crystal  system  method  remark  result
amorphous HfO$_{2}$ surface bearing 6.7 OH groups per nm²  reaction SiMe3(OMe) → SiMe3* + OMe* (with further changes of bonds; SiMe3(OMe) = methoxytrimethylsilane), surface cell area 1.19 nm²  HSE06-D3(BJ)//r2SCAN+rVV10  r2SCAN+rVV10 missed its lab check on barriers; a lower path may exist; one patch of a glass that a learned potential made  activation barrier (from the adsorbed state) 1.40 eV; transition-state energy (relative to the separated reactants) 0.01 eV
α-cristobalite SiO$_{2}$(101) slab with single (Q3) silanols at a coverage of 4.9 nm⁻²  Si atom (in a molecule with no bond to the surface; bonded to O and 3 C) of intact adsorbed SiMe3(OEt), surface coverage 0.61 nm⁻²  r2SCAN ΔSCF on r2SCAN+rVV10 geometries  not checked against measurements  core-level Si 2p3/2 binding-energy shift (relative to Si bonded to O and 3 C in gaseous SiMe3(OEt)) 0.17 eV; initial-state part of the Si 2p3/2 shift (relative to Si bonded to O and 3 C in gaseous SiMe3(OEt)) 0.77 eV; final-state (screening) part of the Si 2p3/2 shift (relative to Si bonded to O and 3 C in gaseous SiMe3(OEt)) -0.60 eV